Calculated properties

* Ti3CTe (Pnma): r²SCAN+rVV10 mean atomic volume 15.1 A^3/atom
* ZrC2N4 (C2/c): r²SCAN+rVV10 mean atomic volume 9.4 A^3/atom
* Ca3TeSe2 (P-3m1): r2SCAN mean atomic volume 28.1 A^3/atom
* CuAlSn2P4 (I-42m): r²SCAN+rVV10 mean atomic volume 21.8 A^3/atom
* InCrBr7 (P-1): r²SCAN+U+rVV10 mean atomic volume 29.7 A^3/atom
* Al2NbO5 (P2_1/c): r2SCAN mean atomic volume 9.7 A^3/atom
* Fe7Rh4Ga (P-3m1): r2SCAN mean atomic volume 12.8 A^3/atom
* Ni3Mo2N4 (R-3m): r2SCAN mean atomic volume 9.7 A^3/atom
* Sc2Nb3V2Mn8 (I-4): r2SCAN mean atomic volume 15.2 A^3/atom
* TiGeO4 (Cmmm): r2SCAN mean atomic volume 9.9 A^3/atom
* FeRe2N3 (P4/mmm): r2SCAN mean atomic volume 10.6 A^3/atom
* BeSnBi2 (P3m1): r²SCAN+rVV10 mean atomic volume 28.6 A^3/atom
* Ba4Mo2ReO12 (R-3m): r2SCAN mean atomic volume 13.9 A^3/atom
* Mn3Co2Ge5 (P3m1): r2SCAN mean atomic volume 16.3 A^3/atom
* MgFeGa (Cmcm): r2SCAN mean atomic volume 15.4 A^3/atom
* Sc2SnO5 (P2_1/c): r²SCAN+rVV10 mean atomic volume 11.6 A^3/atom